Q: What does r²SCAN give for a neutral P vacancy (site 1 of 2) in Sr4P2ClBr (space group P2/m) (32-atom cell, from the pure elements)?
A: The defect formation energy is 4.30 eV.

Task: estimate the PBEsol result for Hf3N2 (space group R-3c, no. 167).
Answer: V/N 13.6 Å³/atom

Task: estimate the WC result for a neutral interstitial oxygen atom (O_i) in AlCrLa3S7 (space group P6_3, no. 173) (24-atom cell, from the pure elements) (remark: doubtful: it includes the strain energy of another functional's geometry).
Answer: defect formation energy -1.00 eV

Q: What does HSE06 give for H6LiMnRbTl (space group P3m1, no. 156)?
A: The E_f is -0.05 eV atom⁻¹.